Computed values

Compound	Symmetry	Case	Functional	Remark	Result
aqueous conversion of [Hg(C3H3O4)(OH)(H2O)2] (distorted seesaw, singlet, ligand bound by 1 carboxyl O, protonated at carboxyl O) to [Hg(C3H3O4)(OH)] (linear, singlet, ligand bound by 1 carboxyl O, protonated at carboxyl O)	-	balanced by liquid water; ligand, in any protonation state: malonate	ωB97M-V/SMD//B3LYP-D4 with no outer waters	not checked against measurements	standard Gibbs free energy change at 25 °C -13.7 kJ mol⁻¹
adsorbate-free Mo(110)	-	surface Mo atom (bonded to 10 Mo, and to O and S of the adsorbate; 0.1 Å above the adsorbate-free surface's top heavy atom) beside reacted MeSO3H (split into CH3OS (on Mo), O (on Mo) and OH (on Mo)), adsorbate coverage of 0.89 per nm²	r²SCAN ΔSCF on r²SCAN+rVV10 geometries	its lab check passed, but had no case like this; other products may be lower	Fermi-referenced Mo 3d5/2 XPS binding energy calibrated to a single measured peak 227.94 eV; Mo 3d5/2 relative binding energy (substrate line set to zero) 0.04 eV; Mo 3d5/2 BE shift from the substrate line (initial-state part only) 0.15 eV; final-state (screening) contribution to the Mo 3d5/2 binding energy shift from the substrate line -0.11 eV
vacancy-compensated Mg-doped Pca2₁ Hf0.5Zr0.5O2, Mg on 6.25% of cation sites and vacancies on 3.12% of O sites	-	fully relaxed, single Hf15Zr15Mg2O62 SQS	r²SCAN+rVV10	-	average Bader charge of Mg 1.77 e; average Bader charge of Hf 2.72 e; average Bader charge of Zr 2.69 e; average Bader charge of O -1.37 e
a-InGaZnO4 (cooling rate 270 K/ps)	-	O atom (bonded to 1 In and 2 Zn; to 2 In and 2 Zn without the defect; 2.52 Å from the defect) at an O vacancy holding one H (charge -1; as H on metal; the missing O was bonded to 1 In, 1 Ga and 2 Zn; nearest metals Ga at 1.9 Å, In at 2.2 Å, Zn at 2.2 Å, Zn at 2.7 Å and Zn at 3.6 Å)	HSE06 on r²SCAN geometries	such values missed their lab check; a learned potential made the glass; it may ionize in a larger cell; metals trap two of the electrons, and in HSE06 such forms are almost never as stable as charge +1	¹⁷O quadrupolar coupling constant C_Q 4.07 MHz
partially Cl-substituted Si(111):H (one H per top Si atom, 7.8 H nm⁻² exchanged for Cl)	-	surface unit cell of 1.15 nm²	HSE06//r²SCAN+rVV10	r2SCAN+rVV10 missed its lab check on level shifts	vacuum level shift relative to the unmodified surface, referenced to the electrostatic potential deep in the slab 1.19 eV
hydroxylated rutile SnO2(110), with 4.7 terminal OH and 4.7 bridging OH per nm²	-	surface O atom (bonded to Sn, and to Hf of the adsorbate; level with the adsorbate-free surface's top heavy atom) beside the adsorbed product of the step O-H* + HfCl4 → O-HfCl3* + HCl, adsorbate coverage of 0.78 per nm²	r²SCAN+rVV10	the product may have lower forms	O–Sn bond length 1.98 Å; oxygen–hafnium bond distance to the adsorbate 1.89 Å
SiHI2 adsorbed on Si-terminated IrSi(011) (axes b < a < c)	-	-	rev-vdW-DF2	this method missed its lab check; some starts fell apart, so it may be short-lived	ΔEf (vs. HI(g), SiH4(g), H2(g)) -3.46 eV
gaseous LaCl2I⁺	-	doublet, cation of: dichloroiodolanthanum	ωB97X-D3(BJ)	-	ZPVE 0.069 eV
Ru(0001) surface step from RuO(acac)* to Ru(acac)* + O*	-	acac: acetylacetonate	RPBE//rev-vdW-DF2	the top lies below the separated reactants or products	activation energy (Ea) relative to the adsorbed reactant state -0.20 eV
Ge(001)-2×1, otherwise covered with H, at −3.0% in-plane strain	-	reaction Cl* + H* → HCl(g) (recombinative desorption) with one atom from each of two neighbouring top atoms that aren't dimerised (GeH-Cl and GeH-H), surface cell area 2.41 nm²	HSE06-D3(BJ)//r²SCAN+rVV10 with a ωB97M-V cluster correction	r2SCAN+rVV10 missed its lab check on barriers; a lower path may exist	forward activation energy 2.25 eV; reverse activation energy from the adsorbed products 1.85 eV
Ta (tantalum)	Im-3m	substitutional Br	r2SCAN meta-GGA	-	Ω_rel (supercell size: 216 sites) 2.7 Å^3; d_min(defect–Ta) 2.72 Å; displacement of the Br defect atom from its site center 0.43 Å; Bader net charge of the bromine atom forming the defect -0.86 e
amorphous oxide of In and Zn in the atomic ratio 1:1	-	O atom (bonded to 1 In and 3 Zn; 3.41 Å from the defect) at interstitial H (charge -1; as H on metal; nearest metals Zn at 1.8 Å, In at 1.9 Å, Zn at 2.0 Å, Zn at 3.0 Å and In at 3.1 Å)	LAK on r²SCAN geometries	such values missed their lab check; a learned potential made the glass; it may ionize in a larger cell; usually not the lowest form at this charge	¹⁷O quadrupolar coupling constant C_Q -1.81 MHz
gas-phase reaction B(iPr)3 → BH(iPr)2 + propene	-	-	ωB97M(2)//PBE0-D3(BJ)	not checked against measurements	heat of reaction at 298 K (ΔH, negative if exothermic) 121.5 kJ mol⁻¹
O vacancy near the amorphous Al2O3/amorphous InGaZn4O7 interface	-	1.4 Å from interface 2 in a-InGaZn4O7, coordinated by 2 In and 2 Zn	TASK	one site in one model; the glass itself may hold the carrier; not converged with the cell's size; a lower structure may be missing; the same calculation in HSE06 missed its lab check	+2/0 CTL referenced to the VBM of amorphous InGaZn4O7 1.30 eV
gas-phase CoCl homolysis to Co and Cl	-	-	PBE0-D3(BJ)//ωB97X-D3(BJ)	not checked against measurements; the double hybrid and the other functionals disagree	D_0 3.88 eV
ordered Hf0.5Zr0.5O2	Pc	substitutional W impurity at the Hf site next to a Hf-site vacancy, chemically ordered alloy, most stable configuration at every charge state	DD-r²SCAN	not checked against measurements	triple acceptor level (2-/3-) above Ev 4.06 eV; pressure coefficient of the energy separation from the VBM up to the (-2/-3) level 14 meV/GPa; ∂(E_CBM − ε(-2/-3))/∂P 0 meV/GPa
reaction Al(C2H5)3* + TaF5* → Al(C2H5)3F* + TaF4* on the Al-terminated Al3Ta(110) surface	-	-	harmonic transition-state theory on rev-vdW-DF2	this method missed its lab check on barriers; only an estimate, as no saddle converged; further bonds break past the saddle	log10 k_fwd (s⁻¹ per site, unit coverages) at 200 °C 11.5; log10 k_fwd (s⁻¹ per site, unit coverages) at 300 °C 11.8; log10 k_fwd (s⁻¹ per site, unit coverages) at 400 °C 12.0; log10 of the site-normalized backward rate constant in s⁻¹ at unit coverages, 300 °C 7.9
amorphous oxide of In and Ga in the atomic ratio 3:1	-	Ga atom (bonded to 4 O; 2.20 Å from the defect) at an O vacancy holding two H (charge +2; as one H on metal and a hydroxyl; the missing O was bonded to 1 In and 2 Ga; nearest metals Ga at 1.7 Å, Ga at 2.2 Å, In at 2.4 Å, In at 3.2 Å and Ga at 3.4 Å)	LAK on r²SCAN geometries	such values missed their lab check; a learned potential made the glass; includes a lasting rearrangement of the glass	⁷¹Ga C_Q 36.9 MHz
TiSi2 (titanium disilicide)	Cmcm	chemical (antisite) disorder, degree of long-range order η = 0.75, 1 for perfect order, 0 for a random alloy	DFT (PBEsol)	-	crystallographic density Dx 4.02 g/cm^3; relative volume difference from the pristine crystal with the same number of sites (uncertain by 0.5 percentage points or more) 2.8 %
loss of one Ni atom from Ni(PH3) to give PH3 in the gas phase	-	-	ωB97M-V//ωB97X-D3(BJ)	not checked against measurements; unsure, as CCSD(T) disagrees; the double hybrid and the other functionals disagree	D_0 0.75 eV
bare TiN(100) vs. amorphous SiO2 (4.1 OH nm⁻²)	-	initial uptake of bis(cyclopentadienyl)ruthenium after the inhibitor bis(dimethylamino)dimethylsilane (100 Pa; a layer with a one-molecule gap in each cell wherever it stays), under 10 Pa of precursor	transition-state theory on rev-vdW-DF2//r²SCAN+rVV10 (no better than guessing on published processes)	this method missed its lab check on sticking probabilities; first steps on ideal surfaces, not a film's selectivity; one patch of a glass that a learned potential made; the limits are for a further step that takes 1 s or no time; the slab has a lower form; this approach missed its lab check on selectivity; uptake on SiO2 may be too high; uptake on TiN(100) is rough	lower end of the estimated range of log10 of the TiN(100) versus SiO2 uptake-rate ratio at 150 °C 12.9; lower end of the estimated range of log10 of the TiN(100) versus SiO2 uptake-rate ratio at 250 °C 10.6; upper limit of lg(R_TiN(100)/R_SiO2) at T = 150 °C 17.9; upper limit of lg(R_TiN(100)/R_SiO2) at T = 250 °C 14.7
cubic yttrium oxide	-	substitutional Ge impurity at the Y site next to a substitutional N impurity at the O site, charge +4, C1 symmetry, local vibrational mode: the 2nd highest of 4 found about its light atoms, an asymmetric O-N-O stretch	r2SCAN meta-GGA	its lab check passed, but had no case like this	ν_harm(¹⁵N) − ν_harm(¹⁴N) for isotopic substitution of the defect N -5.0 cm^-1; harmonic wavenumber shift Δν for ¹⁸O-for-¹⁶O substitution at a neighboring oxygen atom -5.9 cm^-1
amorphous Si3N4 surface with 4.3 NH2 nm⁻² and 4.3 NH nm⁻²	-	pyrrole adsorbed, surface cell area 1.16 nm², p = 10 Pa	transition-state theory on optB88-vdW//r²SCAN+rVV10	not checked against measurements; one patch of a glass that a learned potential made; the slab has a lower form	log10 θeq of the intact molecule at 250 °C, neglecting reactions -4.9
reaction Ti(N(CH3)2)2NCl* → Ti(N(CH3)2)2N* + Cl* on N/Ti-terminated TiN(100)	-	-	harmonic transition-state theory on optB88-vdW//rev-vdW-DF2	the same calculation in rev-vdW-DF2 missed its lab check on barriers	log10 of the forward rate constant in s⁻¹ at 200 °C 4.2; log10 of the forward rate constant in s⁻¹ at 300 °C 5.8; log10 of the forward rate constant in s⁻¹ at 400 °C 6.9; log10 of the site-normalized backward rate constant in s⁻¹ at unit coverages, 300 °C 9.4
maldonite (Au2Bi)	-	r2SCAN lattice parameters and atomic positions	HSE06 + Boltzmann transport with a constant relaxation time	the same calculation in r2SCAN missed its lab check on Hall coefficients for a constant mean free path	ordinary low-field Hall coefficient RH at 295 K (negative for electrons) 0.094 ×10⁻¹⁰ m³/C
chlorine on Si sites in the tetragonal MoSi2(110) / Ti-terminated TiN(111) coincidence interface	-	areal solute density 1/0.71 nm⁻², commensurate 4:9 surface cells, θ = 0.1°, ε(TiN) = 0.9%, 0.6%	RPBE	the same calculation in r2SCAN missed its lab check; an idealized interface, with no sites tried inside the TiN; the conductor would break within itself first	change in Griffith work of interfacial separation per solute atom (Rice-Wang, negative if embrittling), solute on the TiN fracture surface -4.73 eV
polar o-phase of HfO2 (Pca2₁)	-	coherent (nucleation-free) switching through Pbcm, oxygen shifting across the cation planes, (001) film, +1% biaxial strain	r²SCAN+rVV10	-	mean anion–cation relative displacement 0.699 Å; effective anion charge averaged over the switching path -2.07 e
wurtzite aluminum nitride	-	Zn in an interstitial position, neutral defects, 1 × 10²⁰ cm⁻³, directionally averaged	HSE06 (partly with r²SCAN force constants) + T-matrix and Boltzmann transport	the same calculation in r2SCAN missed its lab check	reduction in lattice thermal conductivity at 300 K 67 %; defect-induced thermal resistivity at 300 K 6.0 m K/kW
NH3 adlayer on Si-terminated NbSi2(10-12)	-	1.53 nm² surface supercell	rev-vdW-DF2	the surface itself rearranges	work function of the adsorbate-covered surface at 2.6 per nm² 3.25 eV; Bader net charge per adsorbed species (mean) at 2.6/nm² 0.00 e; work function of the adsorbate-covered surface at 3.9 per nm² 2.76 eV; Bader net charge per adsorbed species (mean) at 3.9/nm² -0.02 e
surface reaction CH3NC* → CH2NC* + H* on the Ni-terminated δ-Ni2Si(100) surface (axes b < a < c)	-	-	rev-vdW-DF2	not checked against measurements	reaction energy for separately adsorbed reactants and products 0.57 eV
amorphous In-Ga-Zn oxide (In:Ga:Zn = 5:1:6)	-	O atom (bonded to 2 In and 2 Zn; to 2 In and 3 Zn without the defect; 2.82 Å from the defect) at an O vacancy (charge +2; the missing O was bonded to 2 In and 2 Zn; nearest metals Zn at 1.9 Å, In at 2.2 Å, In at 2.3 Å, Zn at 2.6 Å and Ga at 3.2 Å)	r2SCAN meta-GGA	not checked against measurements; a learned potential made the glass; without the cell's charged background, about 0.2 eV higher per unit of positive charge; with the core hole its sign may differ	initial-state O 1s core-level shift (CLS) from the mean O binding energy in the defect-free film -0.07 eV; O 1s binding energy shift in the initial-state approximation, relative to the same atom without the defect 0.06 eV
beta-gallium oxide	-	substitutional Tc impurity at the Ga site, energetically preferred configuration in each charge state	r2SCAN meta-GGA	not checked against measurements	relaxation volume ΔV_rel of the +2 charge state, Fermi energy at the valence band edge 3.3 Å^3; relaxation volume (charge state +2, electron reservoir at the CBM) 17.8 Å^3